DFT results

a-GaZnO (Ga:Zn = 1:1), H atom (neighbours Ga at 1.63 Å (which has 4 O), Zn at 1.86 Å (4 O); nearest O at 2.52 and 2.54 Å) at an O vacancy holding one H (charge 0; as H on metal; the missing O was bonded to 2 Ga and 1 Zn; nearest metals Zn at 1.8 Å, Ga at 1.9 Å, Zn at 2.5 Å, Ga at 2.8 Å and Ga at 3.3 Å) by HSE06 on r2SCAN geometries (remark: not checked against measurements; a learned potential made the glass; this form is never the stable one in HSE06) => isotropic hyperfine coupling a<sub>iso</sub>(¹H) 5 MHz, weakest principal hyperfine coupling to the hydrogen-1 nucleus 3.9 MHz, intermediate-magnitude principal value of the ¹H hyperfine tensor 4.0 MHz, ¹H hyperfine coupling tensor principal component (largest in magnitude) 7.2 MHz
non-crystalline InGaZnO<sub>4</sub>, H atom (neighbours Ga at 1.56 Å (which has 4 O); nearest O at 2.82 and 2.83 Å) at an O vacancy holding one H (charge 0; as H on metal; the missing O was bonded to 2 Ga and 1 Zn; nearest metals Ga at 1.9 Å, Zn at 2.5 Å, Ga at 2.9 Å, Ga at 3.0 Å and In at 3.6 Å) by r2SCAN (remark: not checked against measurements; a learned potential made the glass; this form is never the stable one in HSE06) => isotropic hyperfine coupling a<sub>iso</sub>(¹H) 4.2 MHz, weakest principal hyperfine coupling to the hydrogen-1 nucleus 2.8 MHz, intermediate-magnitude principal value of the ¹H hyperfine tensor 3.1 MHz, ¹H hyperfine coupling tensor principal component (largest in magnitude) 6.6 MHz
a-InGaZnO (In:Ga:Zn = 1:3:6), H atom (neighbours Zn at 1.81 Å (which has 4 O); nearest O at 2.33 and 2.39 Å) with the most spin in its sphere at interstitial H (charge 0; as H on metal; nearest metals Zn at 1.8 Å, Zn at 2.4 Å, Ga at 2.7 Å, Ga at 2.8 Å and In at 3.3 Å) by LAK on r2SCAN geometries (remark: a learned potential made the glass; the structure isn't a minimum in HSE06; this form is never the stable one in HSE06) => isotropic hyperfine coupling a<sub>iso</sub>(¹H) 1034 MHz, weakest principal hyperfine coupling to the hydrogen-1 nucleus 1032 MHz, intermediate-magnitude principal value of the ¹H hyperfine tensor 1035 MHz, ¹H hyperfine coupling tensor principal component (largest in magnitude) 1037 MHz
a-InGaO (In:Ga = 1:5), H atom (neighbours Ga at 2.18 Å (which has 4 O); nearest O at 2.31 and 2.44 Å) with the most spin in its sphere at interstitial H (charge 0; as H on metal; nearest metals Ga at 2.2 Å, In at 2.8 Å, Ga at 2.8 Å, Ga at 3.0 Å and Ga at 3.1 Å) by r2SCAN (remark: a learned potential made the glass; the structure isn't a minimum in HSE06; this form is never the stable one in HSE06) => isotropic hyperfine coupling a<sub>iso</sub>(¹H) 1285 MHz, weakest principal hyperfine coupling to the hydrogen-1 nucleus 1281 MHz, intermediate-magnitude principal value of the ¹H hyperfine tensor 1283 MHz, ¹H hyperfine coupling tensor principal component (largest in magnitude) 1292 MHz
a-GaZnO (Ga:Zn = 2:1), H atom (neighbours Zn at 1.75 Å (which has 3 O), Ga at 1.88 Å (4 O); nearest O at 2.55 and 2.59 Å; H at 1.77 Å) with the most spin in its sphere at an O vacancy holding two H (charge +1; as two H on metals; the missing O was bonded to 2 Ga and 1 Zn; nearest metals Zn at 1.8 Å, Ga at 1.9 Å, Ga at 2.2 Å, Ga at 3.0 Å and Ga at 3.3 Å) by HSE06 on r2SCAN geometries (remark: a learned potential made the glass; the structure isn't a minimum in HSE06; this form is never the stable one in HSE06) => isotropic hyperfine coupling a<sub>iso</sub>(¹H) 744 MHz, weakest principal hyperfine coupling to the hydrogen-1 nucleus 739 MHz, intermediate-magnitude principal value of the ¹H hyperfine tensor 743 MHz, ¹H hyperfine coupling tensor principal component (largest in magnitude) 750 MHz
a-GaZnO (Ga:Zn = 5:1), H atom (neighbours Ga at 2.04 Å (which has 4 O), Ga at 2.14 Å (4 O); nearest O at 2.00 and 2.09 Å) with the most spin in its sphere at interstitial H (charge 0; as H on metal; nearest metals Ga at 2.0 Å, Ga at 2.1 Å, Ga at 2.3 Å, Ga at 2.5 Å and Ga at 3.0 Å) by HSE06 on r2SCAN geometries (remark: a learned potential made the glass; this form is never the stable one in HSE06) => isotropic hyperfine coupling a<sub>iso</sub>(¹H) 1126 MHz, weakest principal hyperfine coupling to the hydrogen-1 nucleus 1118 MHz, intermediate-magnitude principal value of the ¹H hyperfine tensor 1125 MHz, ¹H hyperfine coupling tensor principal component (largest in magnitude) 1133 MHz
a-InGaZnO (In:Ga:Zn = 1:3:2), H atom (neighbours Ga at 1.56 Å (which has 3 O), Zn at 1.92 Å (3 O); nearest O at 2.51 and 2.71 Å) at an O vacancy holding two H (charge +1; as two H on metals; the missing O was bonded to 1 In, 1 Ga and 2 Zn; nearest metals Ga at 1.7 Å, Zn at 1.9 Å, Zn at 2.3 Å, In at 2.8 Å and Zn at 3.5 Å) by HSE06 on r2SCAN geometries (remark: a learned potential made the glass; this form is never the stable one in HSE06) => isotropic hyperfine coupling a<sub>iso</sub>(¹H) 50.5 MHz, weakest principal hyperfine coupling to the hydrogen-1 nucleus 46.3 MHz, intermediate-magnitude principal value of the ¹H hyperfine tensor 48.6 MHz, ¹H hyperfine coupling tensor principal component (largest in magnitude) 56.6 MHz
a-InGaO (In:Ga = 1:1), H atom (neighbours In at 1.85 Å (which has 4 O), In at 1.94 Å (4 O); nearest O at 2.70 and 2.71 Å) at an O vacancy holding one H (charge 0; as H on metal; the missing O was bonded to 3 In; nearest metals In at 1.9 Å, In at 2.1 Å, Ga at 3.2 Å, In at 3.3 Å and In at 3.5 Å) by HSE06 on r2SCAN geometries (remark: not checked against measurements; a learned potential made the glass; it may ionize in a larger cell; this form is never the stable one in HSE06) => isotropic hyperfine coupling a<sub>iso</sub>(¹H) 5.1 MHz, weakest principal hyperfine coupling to the hydrogen-1 nucleus 4.1 MHz, intermediate-magnitude principal value of the ¹H hyperfine tensor 4.4 MHz, ¹H hyperfine coupling tensor principal component (largest in magnitude) 6.8 MHz
amorphous In-Ga-Zn oxide (In:Ga:Zn = 2:3:1), H atom (neighbours Ga at 1.54 Å (which has 3 O); nearest O at 2.24 and 2.62 Å) at an O vacancy holding one H (charge 0; as H on metal; the missing O was bonded to 2 Ga and 1 Zn; nearest metals Zn at 2.1 Å, In at 2.1 Å, In at 2.5 Å, Ga at 3.2 Å and Ga at 3.6 Å) by LAK on r2SCAN geometries (remark: not checked against measurements; a learned potential made the glass; this form is never the stable one in HSE06) => isotropic hyperfine coupling a<sub>iso</sub>(¹H) 6.4 MHz, weakest principal hyperfine coupling to the hydrogen-1 nucleus 4.9 MHz, intermediate-magnitude principal value of the ¹H hyperfine tensor 5.3 MHz, ¹H hyperfine coupling tensor principal component (largest in magnitude) 9.0 MHz
a-InGaZnO (In:Ga:Zn = 1:1:2), H atom (neighbours Zn at 1.67 Å (which has 4 O), In at 2.19 Å (5 O); nearest O at 2.17 and 2.40 Å) with the most spin in its sphere at interstitial H (charge 0; as H on metal; nearest metals Zn at 1.7 Å, In at 2.2 Å, Zn at 2.4 Å, Zn at 2.6 Å and Zn at 3.2 Å) by HSE06 on r2SCAN geometries (remark: a learned potential made the glass; the structure isn't a minimum in HSE06; this form is never the stable one in HSE06) => isotropic hyperfine coupling a<sub>iso</sub>(¹H) 837 MHz, weakest principal hyperfine coupling to the hydrogen-1 nucleus 833 MHz, intermediate-magnitude principal value of the ¹H hyperfine tensor 837 MHz, ¹H hyperfine coupling tensor principal component (largest in magnitude) 841 MHz
a-InGaZnO (In:Ga:Zn = 4:2:3), H that isn't a hydroxyl's at interstitial H (charge 0; with a neutral H atom or a hole on O) by LAK on r2SCAN geometries (remark: a learned potential made the glass; such forms are almost never the stable ones; most sites ionize in HSE06) => average isotropic ¹H hyperfine coupling constant over 4 sites 840 MHz, isotropic part of the hydrogen-1 hyperfine tensor (lowest of 4 sites) 568 MHz, max. a<sub>iso</sub>(¹H) over 4 sites 1002 MHz, SD (1σ) of ¹H a<sub>iso</sub> over 4 sites 194 MHz
a-InGaZnO (In:Ga:Zn = 1:1:4), H that isn't a hydroxyl's at an O vacancy holding one H (charge 0; with one electron trapped on metals) by HSE06 on r2SCAN geometries (remark: not checked against measurements; a learned potential made the glass; such forms are almost never the stable ones; some sites may ionize in a larger cell) => average isotropic ¹H hyperfine coupling constant over 4 sites 52 MHz, isotropic part of the hydrogen-1 hyperfine tensor (lowest of 4 sites) 5 MHz, max. a<sub>iso</sub>(¹H) over 4 sites 116 MHz, SD (1σ) of ¹H a<sub>iso</sub> over 4 sites 51 MHz